Calculated properties

## reaction Ni(CH2CHCH2)(Cp)* → Ni(CH2CHCH)(Cp)* + H* on Ni/Si-terminated NiSi(111) precovered with 7.8 Ni per nm², cell cross-section 1.16 nm^2
r2SCAN+rVV10//rev-vdW-DF2 results
remark: the same calculation in rev-vdW-DF2 missed its lab check on clean surfaces' barriers; the barrier may be far too high, as the path may not begin at the reactant's lowest pose
energy of the transition state relative to the gas-phase reactant: -3.18 eV

## Nb in place of one Ni atom 0.2 Å below the Al/Ni-terminated NiAl(110) surface
r2SCAN+rVV10 on rescaled rev-vdW-DF2 geometries results
remark: the same calculation in rev-vdW-DF2 missed its lab check on pure metals
substitution energy (Nb taken from solid Nb, Ni returned to ferromagnetic solid Ni): 1.71 eV
segregation energy (from the like site 4.2 Å deep, negative if this site is favored): -0.77 eV

## rhombohedral perovskite LaAlO3, N_O-H_i associate, ground-state structure at each charge state q
DFT-HSE06 results
remark: rough, as the host's stress is far from linear; not checked against measurements
change in formation energy at a hydrostatic volume change of -1.5% (charge 0): 98 meV
change in formation energy at a hydrostatic volume change of +1.5% (charge 0): -95 meV
change in formation energy at +2% biaxial strain in the (001) plane (charge 0): -204 meV
change in formation energy at -1% strain under uniaxial stress along [100] in the most favourable orientation (charge 0): -23 meV
change in formation energy at +1% strain under uniaxial stress along [100] in the most favourable orientation (charge 0): -50 meV

## gas-phase reaction Ru(cyclo[CHCHCHCHN])(EtCp) + SiH(OSiH3)3 → RuH(cyclo[CHCHCHCHN]) + Si(OSiH3)3(cyclo[C(CH2CH3)CHCHCHCH]), second reactant: a molecular model of a hydride; surface modeled: silica
transition-state theory with Eckart tunneling on r2SCAN-D4//ωB97X-D3(BJ) results
remark: not checked against measurements; in ωB97M-V at 300 °C it's limited by the products' separation, so only an upper bound
log10 of the rate constant in cm³ molecule⁻¹ s⁻¹ (100 °C, high-pressure limit): -55.1
log10 of the rate constant in cm³ molecule⁻¹ s⁻¹ (200 °C, high-pressure limit): -45.3
log10 of the rate constant in cm³ molecule⁻¹ s⁻¹ (300 °C, high-pressure limit): -38.8
log10 of the rate constant in cm³ molecule⁻¹ s⁻¹ (400 °C, high-pressure limit): -34.3

## [Au(C2H3O2)(H2O)] = [Au(C2H3O2)(OH)]⁻ + H⁺ in aqueous solution, ligand, in any protonation state: acetate
DLPNO-CCSD(T)/CBS//B3LYP-D4 plus ωB97M-V/SMD solvation with no outer waters and a literature proton hydration energy results
remark: the same calculation in ωB97M-V/SMD missed its lab check; the method's mean absolute error on like measurements is 4.4 log units
pKa at 25 °C: 5.2

## product-side complex on the gas-phase ligand-exchange pathway from Ru(CH3)Cl3 + Al(CH3)3 to Ru(CH3)2Cl2 + Al(CH3)2Cl, S = 0
r2SCAN-D4//ωB97X-D3(BJ) results
remark: not checked against measurements; a ground state's spin is unsure
enthalpy at 298 K relative to the separated reactants: -196.7 kJ/mol

## alpha-cristobalite SiO2 (101) surface, single silanol coverage 4.9 /nm², reaction O-Ni(C5H5)* + H2O → O-Ni(OH)* + CpH (co-reactant's ligand exchange; following O-H* + NiCp2 → O-Ni(C5H5)* + CpH; the grafted Ni is bonded to one O of the surface), periodic surface cell, 1.63 nm²
transition-state theory on HSE06-D3(BJ)//r2SCAN+rVV10 results
remark: r2SCAN+rVV10 missed its lab check on barriers; a higher saddle may lie on the way; the products lie above the transition state
log10 of the rate constant of crossing the barrier in s⁻¹ (from the adsorbed state, 300 °C): 2.6
log10 of the rate constant of crossing the barrier in s⁻¹ (from the adsorbed state, 400 °C): 4.1

## O interstitial in amorphous In-Ga-Zn-O (In:Ga:Zn = 5:1:3)
DD-PBE0 results
remark: a learned potential made the glass; not checked against measurements; it may sooner change its charge at most sites; a lower hop is often missed
standard deviation over sites of the lowest single-hop barrier (charge -2, the spare oxide ion moves on): 0.20 eV
standard deviation over sites of the lowest single-hop barrier (charge 0, the O-O bond passes to another pair of O): 0.27 eV